Q: What does RPBE//rev-vdW-DF2 give for SiH$_{2}$CH$_{3}$ on δ-Ni$_{2}$Si(100) in the b < a < c setting, Ni-terminated, precovered with CH$_{2}$CHCH$_{2}$ (2.9 nm⁻²) (surface cell area 1.05 nm²) (remark: the same calculation in rev-vdW-DF2 missed its lab check on clean surfaces; the layer rearranges into a higher form than its reference, and a lower one may exist)?
A: The energy of formation from CH$_{4}$(g), SiH$_{4}$(g) and H$_{2}$(g) is 0.21 eV and the shift in adsorption energy vs. the clean surface (positive if weaker) is 1.15 eV.

Q: What does HSE06 give for the vacancy–hydrogen complex ($\mathrm{v_{B}}$–$\mathrm{H_{i}}$) in cubic boron nitride (BN) [F$\bar{4}$3m] (0 charge state, spin-1, near-C_3v symmetry) (remark: such values missed their lab check; not corrected for spin contamination)?
A: The ZFS parameter D (spin-spin only) is 3733 MHz and the magnitude of the zero-field splitting parameter E (spin-spin contribution only) is 0.00 MHz.

Q: What does r2SCAN give for the indium–magnesium complex ($\mathrm{In_{Ga}}$–$\mathrm{Mg_{Ga}}$) in gallium(III) nitride (GaN) (charge -1, Cs symmetry, local vibrational mode: the 2nd highest of 3, in a phonon gap) (remark: its lab check passed, but had no case like this)?
A: The Δω$_{harm}$ (²⁴Mg → ²⁶Mg at the defect Mg) is -6.2 cm^-1.

Q: What does CCSD(T)//ωB97X-D3(BJ) give for the gas-phase ion-pair formation e⁻ + PMe2(NHtBu) → PMe2⁻ + NHtBu⁺ (rearranged) + e⁻ (remark: not checked against measurements)?
A: The 0 K thermochemical threshold energy is 7.67 eV.

Task: estimate the r2SCAN ΔSCF on r2SCAN+rVV10 geometries result for a C atom (in C9H17HfN2; bonded to H, 2 C and Hf; one of 5 alike) of reacted HfCp(NMe2)3 (split into C9H17FHfN2 (with F from the slab, with no bond to the surface) and C2H6N (on Si)) on fluorine-passivated Si(100)-2×1 surface with a single F on every dimer atom (coverage 0.85 × 10¹⁴ cm⁻²) (remark: not checked against measurements; other products may be lower).
Answer: C 1s CLS (zero at C attached to H, 2 C and Hf in gas-phase Hf(C5H5)(NMe2)3) 0.48 eV, initial-state part of the C 1s shift (relative to C bonded to H, 2 C and Hf in gaseous HfCp(NMe2)3) 1.37 eV and final-state shift ΔE$_{f}$ of the C 1s level relative to C bonded to H, 2 C and Hf in gaseous (C5H5)Hf(NMe2)3 -0.89 eV

Task: estimate the r2SCAN result for the 10 non-hydroxyl O atoms (those within 4 Å of the defect) at interstitial H (charge +1; as a hydroxyl; nearest metals Zn at 2.2 Å, Zn at 2.3 Å, Zn at 2.5 Å, Zn at 2.8 Å and Zn at 2.9 Å) in amorphous InZnO_x (In/Zn = 1/5) (remark: not checked against measurements; a learned potential made the glass; without the cell's charged background, about 0.2 eV higher per unit of positive charge).
Answer: average initial-state O 1s core-level binding energy shift relative to the same atoms in the defect-free structure 0.18 eV

Task: estimate the ωB97M-V//ωB97X-D3(BJ) result for gaseous InBr3(C2H4) (name: tribromo(ethylene)indium) (remark: not checked against measurements).
Answer: EA_ad (anion is a loosely bound fragment complex) 2.03 eV and vertical electron detachment energy of the weakly bound anionic fragment complex 3.42 eV

Q: What does r2SCAN give for an O atom (of a hydroxyl; neighbours Zn at 2.08 Å (which has 4 O), Zn at 2.21 Å (3 O), Zn at 2.24 Å (5 O); H at 0.969 Å; 0.97 Å from the defect) at interstitial H (charge -1; as a hydroxyl; nearest metals Zn at 2.3 Å, Zn at 2.4 Å, Zn at 2.6 Å, Zn at 2.7 Å and Ga at 3.0 Å) in amorphous Ga-Zn oxide (Ga:Zn = 1:2) (remark: not checked against measurements; a learned potential made the glass; metals trap two of the electrons, and in HSE06 such forms are almost never as stable as charge +1; includes a lasting rearrangement of the glass; without the cell's charged background, about 0.2 eV higher per unit of positive charge; with the core hole its sign may differ)?
A: The initial-state O 1s core-level binding energy shift relative to the O average in the defect-free film is 0.21 eV and the defect-induced initial-state shift in the O 1s binding energy of the same atom is 0.81 eV.

Task: estimate the r2SCAN + Landauer transport result for the nickel-containing Σ = 7 (321)[$\bar{1}$11] symmetrical tilt boundary in face-centred cubic Cu (occupying Cu lattice sites, 4.18 solutes per nm²) (remark: this method missed its lab check on pure metals' clean boundaries; the solute hardly binds there; the solute's site lies off the boundary plane; may not be converged).
Answer: solute-induced increase in specific grain boundary resistance 0.066 fΩ m², areal resistance 0.223 fΩ m², mean electron reflectance 20.3 % and Landauer G/A 0.9120 ×10¹⁵ S/m²

Q: What does LAK on r2SCAN geometries give for an O atom (bonded to 3 In and 1 Ga at 1.95 to 2.36 Å) in amorphous In-Ga oxide (In:Ga = 2:1) (defect-free, quenched sample 7) (remark: such values missed their lab check; a learned potential made the glass)?
A: The ¹⁷O NMR quadrupolar coupling parameter C_Q is 2.04 MHz.

Task: estimate the HISS result for Ga on Al's site next to interstitial H in α-Al2O3 [R-3c] (net spin 0 μB at charge -1 and 1 μB at charge -2) (remark: this method missed its lab check).
Answer: (-1/-2) CTL above the VBM 8.57 eV and (-1/-2) CTL below the CBM 0.87 eV

Q: What does HSE06 on r2SCAN geometries give for an O atom (bonded to 3 In and 1 Zn; 2.62 Å from the defect) at interstitial H (charge -1; as H on metal; nearest metals Zn at 1.6 Å, In at 1.9 Å, Zn at 2.2 Å, In at 3.2 Å and In at 3.2 Å) in amorphous InZnO_x (In/Zn = 1/1) (remark: such values missed their lab check; a learned potential made the glass; usually not the lowest form at this charge)?
A: The ¹⁷O NMR quadrupolar coupling parameter C_Q is 2.67 MHz.

Task: estimate the ωB97M-V//ωB97X-D3(BJ) result for the exchange reaction WOF$_{4}$(g) + BCl$_{3}$(g) → WOClF$_{3}$(g) + BCl$_{2}$F(g) (remark: not checked against measurements).
Answer: enthalpy of the singlet transition state for step 2 of 2 relative to the separated reactants at 298 K 14.9 kJ mol⁻¹

Q: What does LDA give for polar orthorhombic (Pca21) Hf0.5Zr0.5O2 with Al on 6.25% of the cation sites and Ta on 6.25% of the cation sites (clamped to the polar phase's (001) plane at +2% biaxial strain, in its own lowest orientation, one quasi-random Hf14Zr14Al2Ta2O64 cell) (remark: not checked against measurements)?
A: The E − E(monoclinic film) is 61.3 meV per formula unit.

Task: estimate the r2SCAN on HSE06 geometries result for the boron–scandium complex ($\mathrm{B_{C}}$–$\mathrm{Sc_{Si}}$) in 4H-silicon carbide (4H crystal, complex on hexagonal (h) carbon and cubic (k) silicon sites, Q = -1, electron spin 1/2, roughly Cs geometry).
Answer: spin population summed over all B atoms 0.55 electrons, spin population summed over all C atoms 0.17 electrons, spin population summed over all Sc atoms 0.21 electrons and spin population summed over all Si atoms 0.07 electrons

Q: What does HSE06 give for an antimony atom occupying a gallium lattice site ($\mathrm{Sb_{Ga}}$) in monoclinic gallium(III) oxide (6-fold O-coordinated Ga site, mean distance 2.00 Å, total magnetic moment 1 μB for q = +1 and 0 μB for q = 0) (remark: one charge is never the lowest (negative U); such energies were too low in their lab check)?
A: The E$_{opt}$ (vertical), electron photoionization to the conduction band from charge 0 is 2.10 eV.

Task: estimate the HSE06 on r2SCAN geometries result for an O atom (bonded to 4 In; to 3 In without the defect; 3.95 Å from the defect) at interstitial H (charge -1; as a hydroxyl; nearest metals In at 2.5 Å, In at 2.6 Å, In at 2.6 Å, In at 2.7 Å and In at 3.0 Å) in a-In$_{2}$O$_{3}$ (remark: such values missed their lab check; a learned potential made the glass; it may ionize in a larger cell; metals trap two of the electrons, and in HSE06 such forms are almost never as stable as charge +1; includes a lasting rearrangement of the glass).
Answer: ¹⁷O NMR quadrupolar coupling parameter C_Q -3.59 MHz

Q: What does harmonic transition-state theory on r2SCAN+rVV10//rev-vdW-DF2 give for Al(CH$_{3}$CH(CH$_{2}$)CH$_{3}$)Br$_{2}$* ⟶ AlBr$_{2}$* + CH$_{3}$CH(CH$_{2}$)CH$_{3}$* over the Al termination of D023-type ZrAl$_{3}$(110) (remark: the same calculation in rev-vdW-DF2 missed its lab check on barriers)?
A: The log10 of the forward rate constant in s⁻¹ at 200 °C is 8.5, the log10 of the forward rate constant in s⁻¹ at 300 °C is 9.1, the log10 of the forward rate constant in s⁻¹ at 400 °C is 9.6, the log10(k$_{rev}$/s⁻¹) at 300 °C, per site at unit coverages is 10.9 and the log10 of the reactive sticking coefficient at 300 °C is 0.0.

Task: estimate the HSE06 result for the nitrogen–sulfur complex ($\mathrm{N_{O}}$–$\mathrm{S_{O}}$) in monoclinic hafnia [P2$_{1}$/c] (ground-state structure at each charge state q) (remark: not checked against measurements).
Answer: lowest principal value of the force dipole tensor at defect charge q = +1, Fermi level at the top of the valence band (positive when it dilates the crystal) 4.1 eV, middle principal elastic dipole moment at charge +1, Fermi level at VBM (sign convention: positive expands the crystal) 11.2 eV and elastic dipole tensor, max. principal value (q = +1, E$_{F}$ at VBM, > 0 for expansion) 19.8 eV

Task: estimate the r2SCAN with semicore states result for a Ga atom (bonded to 4 O at 1.83 to 1.86 Å) in amorphous phase of In-Ga-Zn-O with 1:4:1 cation stoichiometry (pristine structure from quench run 6) (remark: such values missed their lab check; a learned potential made the glass).
Answer: C_Q(⁷¹Ga) 6.5 MHz

Q: What does RPBE on r2SCAN geometries give for silicon diffusing interstitially in tetragonal TiTaN$_{2}$ [I4$_{1}$/amd] (ordered phase of the alloy) (remark: not checked against measurements)?
A: The true interstitial energy above the ground-state configuration on a host lattice site is 0.46 eV.

Task: estimate the RPBE//r2SCAN+rVV10 result for the reaction WCl5 → WCl4* + Cl* (dissociative adsorption) on clean (110) surface of Nb (1.23 nm² surface cell) (remark: not checked against measurements; other bonds change too).
Answer: reaction energy ΔE, separated reactants → product -5.75 eV

Q: What does optB86b-vdW on r2SCAN geometries give for dissolved Pd in Nb2N [P-31m] (rich limits set by the pure elements or spontaneous vacancies, ignoring other compounds) (remark: not checked against measurements; a lower, disordered structure isn't counted; this route is in doubt)?
A: The equilibrium interstitial diffusion activation energy Q in the Nb-rich limit, measured from its lowest-energy site is 3.83 eV and the equilibrium interstitial diffusion activation energy Q in the N-rich limit, measured from its lowest-energy site is 5.41 eV.

Task: estimate the RPBE//rev-vdW-DF2 result for Si$_{3}$H$_{8}$* → SiH$_{3}$SiH$_{2}$SiH$_{2}$* + H* on NiSi(111) (Ni/Si-terminated) with 1.9 nm⁻² of preadsorbed acetylacetonate (1.54 nm² cell, acac: acetylacetonate).
Answer: E$_{a}$ of the reverse step, with the products adsorbed apart as the reference 1.31 eV and transition-state energy relative to the gas-phase reactant 0.81 eV